Simulation summary

Within PBEsol, AlNaCs2Cl6 (space group Fm-3m) is found to have a static dielectric constant of 7.3.
tetragonal GaAlP$_2$ (space group P-4m2) was studied in PBE, where its static dielectric constant equals 11.7.
Within PBE, rhombohedral gallium trifluoride (space group R-3c) is found to have a static dielectric constant of 6.8.
rhombohedral ScInN$_2$ (space group R-3m) was studied in PBE, where its static dielectric constant equals 49.9.
Measurements on Hf0.5Zr0.5O2 (alloy, mixed orthorhombic/tetragonal) find a static permittivity of 61 (298 K, 10 nm ALD film, oxygen-deficient (0.1 s ozone dose), 1 kHz, zero bias, small-signal capacitance). Within PBE, tetragonal ZrHfO$_4$ (space group P-4m2) is found to have a static dielectric constant of 137.8.
Experimentally, unstrained SrWO4 (I41/a) has a static permittivity of 7.9 (ceramic, microwave frequency). Within PBEsol, scheelite strontium tungstate (+1.2% uniaxial strain along [001]) is found to have a static dielectric constant of 9.4.
Within PBE, Al3P2As (space group P3m1) is found to have a static dielectric constant of 10.8.
orthorhombic MgZn$_2$O$_3$ (space group Imm2) was studied in PBEsol, where its static dielectric constant equals 8.2.